Simulation summary

At the r2SCAN with spin–orbit coupling level, α-ZrNBr shows a spin splitting of the valence band of 0.00 meV, a valence-band spin-splitting constant of 0.00 eV Å, a spin splitting of the conduction band of 0.00 meV and a spin-splitting strength α in the conduction band of 0.00 eV Å.

At the r2SCAN with spin–orbit coupling level, RbSn2As3O12 (R-3c) shows a spin splitting of the valence band of 0.00 meV, a valence-band spin-splitting constant of 0.00 eV Å, a spin splitting of the conduction band of 0.00 meV and a spin-splitting strength α in the conduction band of 0.00 eV Å.

At the r2SCAN with spin–orbit coupling level, RbK2CdCl5 (Immm) shows a spin splitting of the valence band of 0.00 meV, a valence-band spin-splitting constant of 0.00 eV Å, a spin splitting of the conduction band of 0.00 meV and a spin-splitting strength α in the conduction band of 0.00 eV Å.

At the r2SCAN with spin–orbit coupling level, CeTl2Br6 (R-3) shows a spin splitting of the valence band of 0.00 meV, a valence-band spin-splitting constant of 0.00 eV Å, a spin splitting of the conduction band of 0.00 meV and a spin-splitting strength α in the conduction band of 0.00 eV Å.

At the r2SCAN with spin–orbit coupling level, NbLuRa2O6 (Fm-3m) shows a spin splitting of the valence band of 0.00 meV, a valence-band spin-splitting constant of 0.00 eV Å, a spin splitting of the conduction band of 0.00 meV and a spin-splitting strength α in the conduction band of 0.00 eV Å.

According to r2SCAN with spin–orbit coupling, Fr2CaSnCl6 (Fm-3m) has a spin splitting of the valence band of 0.00 meV, a valence-band spin-splitting constant of 0.00 eV Å, a spin splitting of the conduction band of 0.00 meV and a spin-splitting strength α in the conduction band of 0.00 eV Å.

According to r2SCAN with spin–orbit coupling, NbAgS3 (P-1) has a spin splitting of the valence band of 0.00 meV, a valence-band spin-splitting constant of 0.00 eV Å, a spin splitting of the conduction band of 0.00 meV and a spin-splitting strength α in the conduction band of 0.00 eV Å.

According to r2SCAN with spin–orbit coupling, TlRhS2O8 (C2/m) has a spin splitting of the valence band of 0.00 meV, a valence-band spin-splitting constant of 0.00 eV Å, a spin splitting of the conduction band of 0.00 meV and a spin-splitting strength α in the conduction band of 0.00 eV Å.

According to r2SCAN with spin–orbit coupling, C7H8BrNO2S (P2_1/c) has a spin splitting of the valence band of 0.00 meV, a valence-band spin-splitting constant of 0.00 eV Å, a spin splitting of the conduction band of 0.00 meV and a spin-splitting strength α in the conduction band of 0.00 eV Å.

At the r2SCAN with spin–orbit coupling level, BaSi4O9 (P-6c2) shows a spin splitting of the valence band of 0.00 meV and a spin splitting of the conduction band of 0.00 meV.

According to r2SCAN with spin–orbit coupling, YAsP4 (P21/m) has a spin splitting of the valence band of 0.00 meV, a valence-band spin-splitting constant of 0.00 eV Å, a spin splitting of the conduction band of 0.00 meV and a spin-splitting strength α in the conduction band of 0.00 eV Å.

According to r2SCAN with spin–orbit coupling, RbLi2B3H12 (P6_222) has a spin splitting of the valence band of 0.00 meV and a spin splitting of the conduction band of 0.00 meV.

At the r2SCAN with spin–orbit coupling level, PtPdSr2O6 (R-3) shows a spin splitting of the valence band of 0.00 meV, a valence-band spin-splitting constant of 0.00 eV Å, a spin splitting of the conduction band of 0.00 meV and a spin-splitting strength α in the conduction band of 0.00 eV Å.

At the r2SCAN with spin–orbit coupling level, Cs3TlS2O8 (P-3m1) shows a spin splitting of the valence band of 0.00 meV, a valence-band spin-splitting constant of 0.00 eV Å, a spin splitting of the conduction band of 0.00 meV and a spin-splitting strength α in the conduction band of 0.00 eV Å.

At the r2SCAN with spin–orbit coupling level, AgNa4F5 (Immm) shows a spin splitting of the valence band of 0.00 meV, a valence-band spin-splitting constant of 0.00 eV Å, a spin splitting of the conduction band of 0.00 meV and a spin-splitting strength α in the conduction band of 0.00 eV Å.

At the r2SCAN with spin–orbit coupling level, Zr3Y4O12 (P1) shows a spin splitting of the valence band of 0.00 meV and a spin splitting of the conduction band of 0.00 meV.

At the r2SCAN with spin–orbit coupling level, Nb2Rb5S4Cl9 (Immm) shows a spin splitting of the valence band of 0.00 meV, a valence-band spin-splitting constant of 0.00 eV Å, a spin splitting of the conduction band of 0.00 meV and a spin-splitting strength α in the conduction band of 0.00 eV Å.

According to r2SCAN with spin–orbit coupling, Ta2Zn4O9 (P-3c1) has a spin splitting of the valence band of 0.00 meV, a valence-band spin-splitting constant of 0.00 eV Å, a spin splitting of the conduction band of 0.00 meV and a spin-splitting strength α in the conduction band of 0.00 eV Å.

At the r2SCAN with spin–orbit coupling level, LaBa2SbO6 (Pn-3) shows a spin splitting of the valence band of 0.00 meV, a valence-band spin-splitting constant of 0.00 eV Å, a spin splitting of the conduction band of 0.00 meV and a spin-splitting strength α in the conduction band of 0.00 eV Å.

According to r2SCAN with spin–orbit coupling, Ca4LuO10B3 (Cm) has a spin splitting of the valence band of 2 meV and a spin splitting of the conduction band of 0.00 meV.

According to r2SCAN with spin–orbit coupling, AuCs5P2 (P6_3/mmc) has a spin splitting of the valence band of 0.00 meV, a valence-band spin-splitting constant of 0.00 eV Å, a spin splitting of the conduction band of 0.00 meV and a spin-splitting strength α in the conduction band of 0.00 eV Å.

According to r2SCAN with spin–orbit coupling, C12H20O4 (P2_1) has a spin splitting of the valence band of 0.00 meV and a spin splitting of the conduction band of 0.00 meV.

At the r2SCAN with spin–orbit coupling level, ZnSrPoO5 (C2/c) shows a spin splitting of the valence band of 0.00 meV, a valence-band spin-splitting constant of 0.00 eV Å, a spin splitting of the conduction band of 0.00 meV and a spin-splitting strength α in the conduction band of 0.00 eV Å.

At the r2SCAN with spin–orbit coupling level, HgBa2SbP (P2_1/m) shows a spin splitting of the valence band of 0.00 meV, a valence-band spin-splitting constant of 0.00 eV Å, a spin splitting of the conduction band of 0.00 meV and a spin-splitting strength α in the conduction band of 0.00 eV Å.

According to r2SCAN with spin–orbit coupling, TlRb3O3 (P2_1/c) has a spin splitting of the valence band of 0.00 meV, a valence-band spin-splitting constant of 0.00 eV Å, a spin splitting of the conduction band of 0.00 meV and a spin-splitting strength α in the conduction band of 0.00 eV Å.

At the r2SCAN with spin–orbit coupling level, GaGeBr3 (Cmcm) shows a spin splitting of the valence band of 0.00 meV, a valence-band spin-splitting constant of 0.00 eV Å, a spin splitting of the conduction band of 0.00 meV and a spin-splitting strength α in the conduction band of 0.00 eV Å.

According to r2SCAN with spin–orbit coupling, RbCs2IF6 (P-1) has a spin splitting of the valence band of 0.00 meV, a valence-band spin-splitting constant of 0.00 eV Å, a spin splitting of the conduction band of 0.00 meV and a spin-splitting strength α in the conduction band of 0.00 eV Å.

At the r2SCAN with spin–orbit coupling level, LaLiO2 (P2_1/c) shows a spin splitting of the valence band of 0.00 meV, a valence-band spin-splitting constant of 0.00 eV Å, a spin splitting of the conduction band of 0.00 meV and a spin-splitting strength α in the conduction band of 0.00 eV Å.

According to r2SCAN with spin–orbit coupling, CsAg2AsO4 (I-42m) has a spin splitting of the valence band of 0.00 meV and a spin splitting of the conduction band of 0.00 meV.

At the r2SCAN with spin–orbit coupling level, C6H8KN5O2 (C2/c) shows a spin splitting of the valence band of 0.00 meV, a valence-band spin-splitting constant of 0.00 eV Å, a spin splitting of the conduction band of 0.00 meV and a spin-splitting strength α in the conduction band of 0.00 eV Å.

At the r2SCAN with spin–orbit coupling level, MgSrB2O5 (P2_1/c) shows a spin splitting of the valence band of 0.00 meV, a valence-band spin-splitting constant of 0.00 eV Å, a spin splitting of the conduction band of 0.00 meV and a spin-splitting strength α in the conduction band of 0.00 eV Å.

According to r2SCAN with spin–orbit coupling, LaCsGe2Br8 (P-1) has a spin splitting of the valence band of 0.00 meV, a valence-band spin-splitting constant of 0.00 eV Å, a spin splitting of the conduction band of 0.00 meV and a spin-splitting strength α in the conduction band of 0.00 eV Å.